First-principles data

Q: What does rev-vdW-DF2 give for carbon-doped penta-PdSe<sub>2</sub> monolayer, carbon on the selenium site, free-standing?
A: The most stable charge with Fermi level in mid gap is 0.00 e.

Task: estimate the DFT-LDA result for polar orthorhombic (Pca21) ZrO2 with Y on 12.5% of the cation sites, Si on 6.25% of the cation sites and compensating vacancies on 3.12% of the O sites (stress-free, one quasi-random Zr26Y4Si2O62 cell, uniform polarization reversal with oxygen crossing the cation planes, through Pbcm) (remark: not checked against measurements).
Answer: switching barrier 168.1 meV per formula unit, energy of the reversed state relative to the start, with the dopants left in place 22.0 meV per formula unit and spontaneous polarization (half the charge switched along c) 77.9 μC/cm²

Task: estimate the r2SCAN meta-GGA result for oxygen vacancy in amorphous InGaZnO<sub>4</sub> (cooling rate 3 K/ps) (Δμ = 0 relative to ½O<sub>2</sub>, E<sub>F</sub> = CBM, sample 5 with 168 atoms) (remark: a learned potential made the glass; not checked against measurements; the neutral vacancy may ionise in a larger cell).
Answer: formation energy at the most stable site (charge 0) 2.77 eV

Task: estimate the rev-vdW-DF2//r2SCAN+rVV10 result for the reaction N-H* + MoO2Cl2 → N-MoO2Cl* + HCl at a full inhibitor layer of butyltrihydroxysilane (bound by Si(nBu)(OH)3 + NH2* → SiC4H11O3* + NH3; 3.4 per nm²) on a-Si<sub>3</sub>N<sub>4</sub> surface bearing 4.3 NH<sub>2</sub> groups and 4.3 NH groups per nm² (A = 1.16 nm² per cell) (remark: not checked against measurements; its edge-sharing tetrahedra may be unusually reactive; one patch of a glass that a learned potential made; other bonds change too; the separated products may be too high; the slab has a lower form).
Answer: reaction energy (from the separated reactants to the separated products) 1.65 eV

Task: estimate the HSE06 hybrid DFT result for Ga-doped tetragonal (P42/nmc) Hf<sub>0.5</sub>Zr<sub>0.5</sub>O<sub>2</sub> with Ga on 18.8% of cation sites and compensating vacancies on 4.69% of O sites (unstressed, disorder represented by a single Hf<sub>13</sub>Zr<sub>13</sub>Ga<sub>6</sub>O<sub>61</sub> quasirandom cell) (remark: not checked against measurements; the tetragonal cell is distorted, and is tetragonal only on average).
Answer: shortest edge of the pseudocubic cell 5.034 Å, middle edge of the pseudocubic cell 5.080 Å and longest edge of the pseudocubic cell 5.185 Å

Q: What does optB88-vdW//rev-vdW-DF2 give for the reaction CH3N* → CH3* + N* on Si-terminated ZrSi2(021) (axes c < a < b) (remark: the same calculation in rev-vdW-DF2 missed its lab check)?
A: The activation barrier from the adsorbed reactant is 2.07 eV.

Task: estimate the r2SCAN-D4//ωB97X-D3(BJ) result for the gas-phase dissociative ionization e⁻ + ZrCp(NH2)2 → ZrCp(NH2)⁺ + NH2 + 2 e⁻ (remark: not checked against measurements).
Answer: thermochemical threshold energy at 0 K 9.96 eV

Task: estimate the DFT (PBEsol) result for interstitial Cl at the 1/2⟨111⟩ edge dislocation in Mo [Im-3m] (Burgers vector 1/2⟨111⟩, line along ⟨112⟩, glide plane (110), one defect per 7.7 Å of line).
Answer: distance from Cl to its nearest atom (in the bulk) 2.16 Å and Löwdin charge of Cl (in the bulk) 0.50 e

Task: estimate the r2SCAN+rVV10 result for a single Co atom adsorbed on Pt(111).
Answer: distance to the nearest Pt atom (at the easiest hop's saddle) 2.37 Å, height above the clean surface's outermost atom (at the easiest hop's saddle) 1.81 Å, Bader charge (at the easiest hop's saddle) 0.65 e and magnitude of its Hirshfeld spin moment (at the easiest hop's saddle) 2.45 μB

Q: What does PBEsol + Landauer transport give for the fcc Cu(111) / D022 Al3Hf(112) junction (listed from the bottom up, matched at 15:3 surface cells, strained by up to 3%, each crystal's close-packed rows turned from the last one's by 11°) (remark: the same calculation in r2SCAN missed its lab check on sharp joins of pure metals; an idealized interface)?
A: The specific resistance is 1.38 fΩ m², the mean electron reflection probability (incident from the lower Cu) is 68.5 %, the mean electron reflection probability (incident from the upper Al3Hf) is 27.9 % and the Landauer conductance per area is 0.3496 ×10¹⁵ S/m².

Q: What does DD-PBE0 on HSE06 geometries give for P<sub>i</sub> in InP (charge 0, spin 1/2, about Cs symmetry, nucleus: In with 4 P at 2.52 to 2.57 Å, 4.12 Å from the atom with the most spin) (remark: the isotropic part lacks core polarization)?
A: The isotropic ¹¹⁵In hyperfine coupling a is -37.8 MHz and the axial ¹¹⁵In hyperfine coupling b (A∥ = a + 2b) is -1.63 MHz.

Task: estimate the r2SCAN meta-GGA result for an O atom (bonded to 4 Zn; 3.66 Å from the defect) at an O vacancy holding one H (charge -1; as H on metal; the missing O was bonded to 2 Ga and 2 Zn; nearest metals Ga at 1.8 Å, Ga at 2.2 Å, Zn at 2.4 Å, Zn at 2.6 Å and Zn at 2.9 Å) in amorphous In-Ga-Zn oxide (In:Ga:Zn = 1:3:6) (remark: not checked against measurements; a learned potential made the glass; metals trap two of the electrons, and in HSE06 such forms are almost never as stable as charge +1; without the cell's charged background, about 0.2 eV higher per unit of positive charge; with the core hole its sign may differ).
Answer: initial-state O 1s binding-energy shift (relative to its element's mean in the defect-free film) -0.15 eV and initial-state O 1s binding-energy shift (relative to the same atom without the defect) -0.29 eV